r2SCAN+D3(BJ)-ATM run on Cs₃FrBr₄ (space group #65), -1.5% isotropic strain within the (010) plane (remark: without LO-TO splitting) finished: highest-frequency Γ mode without LO–TO splitting = 90 cm⁻¹
PBEsol run on BaCoCuP2 (space group I-4m2) (remark: without LO-TO splitting) finished: highest-frequency Γ mode without LO–TO splitting = 347 cm⁻¹
B3LYP run on RbCl₂F (space group #123), +0.5% strain applied along the [100] axis (remark: without LO-TO splitting) finished: highest-frequency Γ mode without LO–TO splitting = 465 cm⁻¹
LDA run on lithium zinc antimonide (space group #216) (remark: without LO-TO splitting) finished: highest-frequency Γ mode without LO–TO splitting = 303 cm⁻¹
SevenNet-l3i5+D3(BJ) (machine-learned potential) run on In₂ScYN₄ (space group #99), +1% isotropic strain within the (001) plane (remark: without LO-TO splitting) finished: highest-frequency Γ mode without LO–TO splitting = 608 cm⁻¹
r2SCAN run on GeSi₆C (space group #160), +0.8% strain applied along the [1-100] axis (remark: without LO-TO splitting) finished: highest-frequency Γ mode without LO–TO splitting = 743 cm⁻¹
r2SCAN run on Ga3AlN2P2 (space group Cm), +0.75% uniaxial strain along [010] (remark: without LO-TO splitting) finished: highest-frequency Γ mode without LO–TO splitting = 572 cm⁻¹
r2SCAN run on Al₂B₂NAs₃ (space group #8) (remark: without LO-TO splitting) finished: highest-frequency Γ mode without LO–TO splitting = 1073 cm⁻¹